formula & symmetry & case & functional & remark & result \\
\hline
epitaxial Ti strained to the in-plane lattice of Pt(110) & - & - & rev-vdW-DF2 & the same calculation in r2SCAN+rVV10 missed its lab check on wetting & energy cost per film atom of growing monolayer 1 from strain-free bulk metal (negative when wetting is favoured) -1.91 eV; energy per atom to add ML 2, referenced to strain-free bulk metal 0.40 eV; energy per atom to add ML 3, referenced to strain-free bulk metal -0.31 eV; change in surface energy on adding the first monolayer, relative to the bulk metal -2.77 J m-2; −E_ads per atom for the first monolayer, relative to free atoms (positive = bound) 7.30 eV; subsurface burial energy of the first monolayer, per atom (negative if burial is favored) -0.76 eV \\
[Cu(CH5N)(H2O)3]+ in water & - & roughly seesaw, singlet, ligand bound by 1 amine N; ligand, in any protonation state: methylamine & ωB97M-V/SMD//B3LYP-D4 with no outer waters & - & q_IAO(Cu) 0.71 e; intrinsic atomic orbital charge on the methylamine ligand 0.14 e; mean IAO fragment charge per aquo ligand 0.05 e; q_IAO(most positive H) 0.435 e \\
beryllium- and zirconium-codoped wurtzite GaN, with 8.33% and 8.33% of cation sites occupied, respectively & - & fully relaxed, single Ga40Be4Zr4N48 SQS & r2SCAN+rVV10 & - & average QTAIM atomic charge of Ga 1.65 e; average QTAIM atomic charge of Be 1.73 e; average QTAIM atomic charge of Zr 2.29 e; average QTAIM atomic charge of N -1.71 e \\
bare W(110) & - & reaction Si2Cl6 → Si2Cl3* + Cl* + Cl* + Cl* (in which further bonds part too), 1.13 nm² cell, gas at 10 Pa & transition-state theory on rev-vdW-DF2//r2SCAN+rVV10 & this method missed its lab check on sticking probabilities; a lower, reacted state exists; other bonds change too & log10(r_net / s⁻¹) per site at 150 °C, competing reactions neglected 4.1; log10(r_net / s⁻¹) per site at 250 °C, competing reactions neglected 3.7; log10(r_net / s⁻¹) per site at 350 °C, competing reactions neglected 3.1; log10(r_net / s⁻¹) per site at 450 °C, competing reactions neglected 2.6 \\
aqueous Si–Cl bond cleavage in SiCl2(OH)-Cl by H2O with the assistance of HF & - & microsolvated by 3 extra waters, 1 mol/L etchant, associative route & PBE0-D3(BJ)/SMD//B3LYP-D4 & this method missed its lab check & Gibbs free energy of the product complex relative to the separated reactants at 25 °C -21.9 kJ/mol \\
silicon-I & - & Te–Al complex (TeSi–AlSi), charge +1, atom: Al with 3 Si at 2.39 to 2.40 Å and 1 Te at 2.69 Å, part of the defect & HSE06 ΔSCF on r2SCAN geometries & such values missed their lab check, which had only other elements; one k-point can split like atoms by about 0.3 eV & Al 2p XPS chemical shift vs. Al on the Si site (q = -1) 1.35 eV \\
gas-phase reaction ZrI3 → ZrI2 + I & - & - & RPBE//PBE0-D3(BJ) & not checked against measurements; a ground state's spin is unsure & molar enthalpy of reaction at 298 K 336.9 kJ/mol \\
bare Ru(0001) slab & - & ethanol adsorbed, 1.01 nm² periodic slab model & RPBE//r2SCAN+rVV10 & not checked against measurements & adsorption energy for molecular (undissociated) adsorption, negative if favourable 0.02 eV \\
reaction AlH(N(CH3)3)* → Al(N(CH3)3)* + H* on Al-terminated θ-CuAl2(001) & - & - & harmonic transition-state theory on r2SCAN+rVV10//rev-vdW-DF2 & the same calculation in rev-vdW-DF2 missed its lab check on barriers; the surface itself rearranges & log10 of the rate constant of the forward reaction in s⁻¹ at 200 °C 7.5; log10 of the rate constant of the forward reaction in s⁻¹ at 300 °C 8.4; log10 of the rate constant of the forward reaction in s⁻¹ at 400 °C 9.1; log10 of the site-normalized backward rate constant in s⁻¹ at unit coverages, 300 °C 10.3 \\
gas-phase reaction WBr4 + SiH4 → WHBr3 + SiH3Br & - & - & transition-state theory on CCSD(T)//PBE0-D3(BJ) & not checked against measurements; oxidative addition wasn't searched & log10 k_eff (s⁻¹) per molecule at 100 Pa co-reactant pressure and 200 °C -5.8; log10 k_eff (s⁻¹) per molecule at 100 Pa co-reactant pressure and 300 °C -4.2; log10 k_eff (s⁻¹) per molecule at 100 Pa co-reactant pressure and 400 °C -3.0 \\
rutile germania & - & Cl incorporated on the O sublattice (ClO), charge state +1, free-carrier scattering neglected, defect concentration 1 × 10²⁰ cm⁻³, directionally averaged & HSE06 (partly with r2SCAN force constants) + T-matrix and Boltzmann transport & the same calculation in r2SCAN missed its lab check on dopants that give free carriers; the defect's scattering is probably a little low; rough, as an atom is too loosely held to be harmonic & phonon thermal conductivity at 300 K with mean free paths limited to 20 nm by boundary scattering 13.7 W m⁻¹ K⁻¹; phonon thermal conductivity at 300 K with mean free paths limited to 100 nm by boundary scattering 23.7 W m⁻¹ K⁻¹; phonon thermal conductivity at 300 K with mean free paths limited to 1000 nm by boundary scattering 34.6 W m⁻¹ K⁻¹ \\
wurtzite ZnO with Na on 8.33% of the cation sites and Ga on 8.33% of the cation sites & - & stress-free, one quasi-random Zn40Na4Ga4O48 cell, single domain & LDA & not checked against measurements & elastic constant C11 203 GPa; elastic constant C12 125 GPa; elastic constant C13 110 GPa; elastic constant C33 198 GPa; elastic constant C44 36 GPa \\
cobalt (Co) & P6_3/mmc, hexagonal & freestanding 0.4 nm (0001) film, 2 monolayers & PBEsol & - & N(EF) 0.704 states/(eV atom) \\
amorphous Al2O3 with 7.2 OH per nm² & - & surface O atom (bonded to H and 2 Al; 2.4 Å below the surface's top heavy atom; one of 3 alike) & r2SCAN+rVV10 & one small patch, and a learned potential made the glass; the surface is metastable, as it has a lower form & O-H bond distance 0.97 angstrom; shortest O–Al bond length 1.89 angstrom; d_max(O–Al) 1.95 angstrom \\
amorphous HfO2 with 6.7 F per nm² & - & reaction Hf* + 4 F* + 2 HI(g) → Hf vacancy + HfF2I2(g) + 2 HF(g) at a top Hf atom (originally bonded to 5 F and 1 O), 1.19 nm² cell & rev-vdW-DF2//r2SCAN+rVV10 & r2SCAN+rVV10 missed its lab check on which materials etch; one patch of a glass that a learned potential made; the surface is metastable, as it has a lower form & overall reaction energy, normalised to the number of atoms removed 4.13 eV \\
S substituting for Ru at the Σ3 (111)[1-10] symmetric tilt grain boundary in CsCl-type RuAl & - & 3.24 solute atoms per nm² & r²SCAN & - & nearest-neighbor S-Ru distance (shortest) 2.27 angstrom; nearest-neighbor S-Al distance (shortest) 2.58 angstrom; Bader charge on the sulfur solute -1.24 e; increase in normal expansion over the pure, solute-free grain boundary 0.05 angstrom \\
gaseous Ga(NH2)2 & - & name: diamidogallium & ωB97M-V//ωB97X-D3(BJ) & - & Ga 4s character of the orbital vacated on vertical ionization 35 %; Ga 4p character of the orbital vacated on vertical ionization 27 %; N 2p character of the orbital vacated on vertical ionization 24 %; H 1s character of the orbital vacated on vertical ionization 4 %; portion of the vertically ionised orbital falling outside the shells occupied in the free atoms 7 %; root-mean-square radius of the orbital emptied on vertical ionisation 1.8 angstrom \\
HF on dimer-reconstructed diamond(100) (2×1) with a single H on each dimer atom & - & adsorbed without dissociation, 0.99/nm² & r2SCAN+rVV10 & - & q_ads (Bader, net) -0.03 e; adsorption-induced change in vacuum level, ΔE_vac 0.54 eV \\
4H-silicon carbide & - & O–N complex (O_i–N_i), 4H polytype, charge 0, spin 1/2, about Cs symmetry, nucleus: C with 4 Si at 1.84 to 1.91 Å, 2.67 Å from the atom with the most spin, mean of 2 alike & PBEsol on HSE06 geometries & this charge is never the stable one & isotropic ¹³C hyperfine coupling constant 12.1 MHz; axial component b of the carbon-13 hyperfine tensor (A∥ = a + 2b) 2.17 MHz; site spin magnetisation (Voronoi-cell integration) 0.020 electrons \\
H interstitial in amorphous Ga2O3 & - & simulation cell of 180 atoms, sample ID 7, Fermi level at the conduction band bottom, energies vs. ½H2 & DD-PBE0 & a learned potential made the glass; not checked against measurements; includes a lasting rearrangement of the glass & most-stable-site formation energy (charge -1, OH plus two adjacent trapped electrons) -1.03 eV \\
SiF-NH + OH⁻ reaction (aq, Si–N cleavage, corner site of the Si4(NH)6 cage model of silicon nitride, other corners bearing H) & - & microsolvated by 3 extra waters, 1 mol/L etchant, associative route & r2SCAN-D4/SMD//B3LYP-D4 & this method missed its lab check; the change with temperature is unreliable; ωB97M-V's Si-N barriers are far below those from measured etch rates & log10(k_Eyring/s⁻¹) per bond at 80 °C with 1 mol/L etchant 4.0 \\
zinc-blende boron phosphide & F-43m, cubic & H incorporated on the P sublattice (HP), neutral charge state, relaxed off-site H configuration & PBEsol (partly with r2SCAN force constants) + T-matrix and Boltzmann transport & the same calculation in r2SCAN missed its lab check; from a small supercell, whose images affect the defect strongly & κ_lat(300 K) at a defect concentration of 1×10¹⁷ cm⁻³ 492 W m⁻¹ K⁻¹; lattice thermal conductivity κL (300 K, 1e18 defects/cm³) 467 W m⁻¹ K⁻¹; κph (T = 300 K, n_def = 1 × 10¹⁹ cm⁻³) 342 W m⁻¹ K⁻¹; phonon thermal conductivity at 300 K and a defect density of 1 × 10²⁰ cm⁻³ 149 W m⁻¹ K⁻¹; phononic thermal conductivity at 300 K with 1 × 10²¹ defects per cubic centimetre 48.4 W m⁻¹ K⁻¹ \\
non-polar Pbcn phase of Hf0.5Zr0.5O2 with 6.25% of the cations replaced by Sn & - & fully relaxed, single Hf15Zr15Sn2O64 SQS & HSE06 on r2SCAN+rVV10 geometries & not checked against measurements & theoretical electronic band gap (counting any defect levels) 5.93 eV \\
MoO2(NH2)Br2 adsorbed on Mo/N-terminated β-Mo2N(001) & - & - & rev-vdW-DF2 & - & nitrogen–hydrogen bond length in the adsorbate 1.02 angstrom; max. Mo-O bond length (adsorbate) 1.91 angstrom \\
bare MgO(100) & - & surface Mg atom (bonded to 4 O, and to 2 F of the adsorbate; 0.2 Å above the adsorbate-free surface's top heavy atom) beside reacted CF2 (split into CO (with O from the slab, on Mg) and 2 × F (on Mg)), coverage 0.71 per nm² & r2SCAN on r2SCAN+rVV10 geometries & other products may be lower & atoms-in-molecules (AIM) charge on Mg in the ground state 1.69 e; Bader atomic charge q(Mg) in the core-hole final state, hole charge counted 2.30 e \\
beta-silicon nitride & - & O–O complex (O_i–O_N), charge 0, spin 1/2, on the N site with 3 Si at a mean 1.73 Å, about Cs symmetry, nucleus: N with 3 Si at 1.77 Å, 2.22 Å from the atom with the most spin & DD-PBE0 on HSE06 geometries & - & isotropic part of the nitrogen-14 hyperfine tensor 20.5 MHz; dipolar hyperfine coupling T of ¹⁴N (A∥ = A_iso + 2T) 15.7 MHz; quadrupolar coupling constant CQ for nitrogen-14 -0.59 MHz; site spin magnetisation (Voronoi-cell integration) 0.282 electrons \\
the gas-phase dissociation InCl2(dmae)⁺ (rearranged) → InCl2 + dmae⁺ (rearranged) & - & dmae: 2-dimethylaminoethoxo & ωB97M-V//ωB97X-D3(BJ) & not checked against measurements & 0 K dissociation energy 0.26 eV \\
process BCl2(OH)(g) + e⁻ → BCl(OH)(g) + Cl⁺(g) + 2e⁻ & - & - & B2GP-PLYP-D3(BJ)//ωB97X-D3(BJ) & not checked against measurements & thermochemical threshold at 0 K 17.95 eV \\
amorphous In-Zn oxide (In:Zn = 5:1) & - & In atom (neighbours O at 2.04, 2.08, 2.08 and 2.17 Å; nearest metal Zn at 3.04 Å; 2.03 Å from the defect) at an O vacancy (charge +1; the missing O was bonded to 3 In; nearest metals In at 1.8 Å, In at 2.0 Å, In at 2.2 Å, In at 3.6 Å and In at 3.6 Å) & HSE06 on r2SCAN geometries & not checked against measurements; a learned potential made the glass; this method's Ga and In couplings were 30 to 70% too small in two measured radicals; the isotropic part lacks core polarization; this form is never the stable one in HSE06 & ¹¹⁵In Fermi contact hyperfine coupling 210 MHz; ¹¹⁵In HFCC (smallest-magnitude principal component) 184 MHz; principal ¹¹⁵In hyperfine coupling constant of intermediate magnitude 188 MHz; strongest principal hyperfine coupling to the indium-115 nucleus 258 MHz \\
a-ZrO2 sandwiched between two Pt(111) electrodes & - & interface number 1 & LAK & one small model of the interface; run without spin; the same calculation in HSE06 failed its lab check & n-type Schottky barrier height (metal Fermi level to oxide CBM) 2.40 eV \\
H3PO4-mediated Si–O bond hydrolysis in SiF3–OSiH3 (SiO2 cluster model) in water & - & microsolvated by 3 extra waters, 1 mol/L etchant, associative route & r2SCAN-D4/SMD//B3LYP-D4 & this method missed its lab check; the change with temperature is unreliable & log10(k_Eyring/s⁻¹) per bond at 80 °C with 1 mol/L etchant 5.4; log10(k_Eyring/s⁻¹) per bond at 160 °C with 1 mol/L etchant 4.9 \\
non-crystalline SiO2 carrying 4.1 Si-CH3 terminations per nm² of surface & - & N atom (in a molecule with no bond to the surface; bonded to 2 C and Sn; one of 4 alike) of intact adsorbed Sn(NMe2)4, at a coverage of 0.69/nm² & r2SCAN+rVV10 & one small patch, and a learned potential made the glass & N-C bond distance 1.45 angstrom; N-Sn bond distance 2.03 angstrom; height relative to the topmost heavy atom of the surface before adsorption 3.2 angstrom \\